{"formula": "AgAu5Co", "sg": "#160", "case": "ferromagnetically ordered", "xc": "DFT-PBEsol", "theoretical band gap [eV]": 0.00}